First-principles data

| Formula | Space group | Case | Theory | Remark | Result |
|---|---|---|---|---|---|
| HfNiTi2Si4 (hafnium nickel titanium silicide) | P4/mmm, #123 | - | SevenNet-0 (machine-learned potential) | doubtful: it relaxed to a cell whose proportions differ from the given one's by over 8% | mean atomic volume 14 A^3/atom |
| CdAl intermetallic | R-3m, #166 | - | DFT (PBE) | - | density of states within about 0.2 eV of the Fermi energy 0.343 states/eV per atom; average v_F 14.35 10⁵ m/s |
| LiGaBr4 (lithium gallium bromide) | Cmmm, #65 | - | r2SCAN meta-GGA | doubtful: it includes the strain energy of another functional's geometry | ΔH_f -1.2 eV atom⁻¹ |
| SnGe (tin germanide) | P3m1, #156 | - | r2SCAN meta-GGA | - | mean atomic volume 29 A^3/atom |
| GeMgO2 | P21/m, #11 | cell parameters taken from SnMgO2 | PBE+D3(BJ) | - | electron effective mass m* 0.50 m_e |
| ClCs2I5Sn | I4mm, #107 | - | r²SCAN+D3(BJ) | doubtful: it includes the strain energy of another functional's geometry | ΔH_f -1.4 eV atom⁻¹ |
| SiO2 | P6222 | +2% biaxial strain in the (0001) plane | PET-OMat-S (machine-learned potential) | - | strain energy 5.180 meV per atom; avg. in-plane stress (+ = tension) 2.923 GPa |
| LaBiAl2O6 (lanthanum bismuth aluminum oxide) | R32, #155 | -3% isotropic strain within the (0001) plane | DFT (PBE) | - | lattice strain perpendicular to the (0001) planes 1.600 % |
| HfZrN2 (hafnium zirconium nitride) | Pmmn, #59 | (001)-plane biaxial strain: +2%, cell clamped out of plane | DFT (PBEsol) | - | density of states within about 0.2 eV of the Fermi energy 0.281 states/eV per atom; strain energy 18.35 meV per atom; avg. in-plane stress (+ = tension) 12.16 GPa |
| EuGe2-type CaSi2 | - | - | revPBE | - | density of states within about 0.2 eV of the Fermi energy 0.181 states/eV per atom; average v_F 6.339 10⁵ m/s |
| GeSb4SnTe8 | - | sheet, uniaxial ΔL/L_0 = +0.8% along the in-plane direction orthogonal to a shortest lattice vector | PET-OMat-S (machine-learned potential) | - | strain energy 0.235 meV per atom; σ_2D (uniaxial, tensile positive) 0.393 N/m |
| NaZnGa8 | C2/m | - | rVV10 | doubtful | density of states within about 0.2 eV of the Fermi energy 0.294 states/eV per atom |
| scheelite LuO4V | - | - | DFT (PBEsol) | - | static dielectric constant ε_0 17 |
| GeNbO8ScSi | I-4m2, #119 | - | DFT-LDA | - | bulk modulus 230 GPa |
| LiCoVF6 (lithium cobalt vanadium fluoride) | P321, #150 | - | r2SCAN meta-GGA | - | largest atomic spin magnetic moment 2.770 Bohr magnetons |
| LiReO4 (lithium rhenium oxide) | Fd-3m, #227 | - | SevenNet-l3i5 (machine-learned potential) | - | bulk modulus 37 GPa |